Calculated properties

When the (101̄2) surface plane of trigonal Ce₂ZrN₃ [P3̄m1, No. 164] is calculated with r²SCAN (remark: on (10−12), next to Ce, N and Zr), the dissociative adsorption barrier of gas-phase N₂ (r2SCAN) is 1.65 eV, the dissociation barrier of adsorbed N₂ (r2SCAN) is 2.24 eV, the r2SCAN saddle-point energy for N₂ dissociation is 1.650 eV and the r2SCAN dissociative adsorption energy of N₂ (adjacent fragments) is 1.22 eV.
When the (501) surface plane of orthorhombic LaNi₂As₂ [Imm2, No. 44] (non-spin-polarized) is calculated with r²SCAN, the surface energy σ is 1.05 J/m2.
When hexagonal CsCa₂Cu₉As₅ [P6̄m2, No. 187] is calculated with GGA-PBEsol, the formation energy per atom is -0.36 eV per atom.
We ran r2SCAN+rVV10 on monoclinic RbGaS₂ [C2/c, No. 15] and found that its formation energy per atom is -1.26 eV per atom.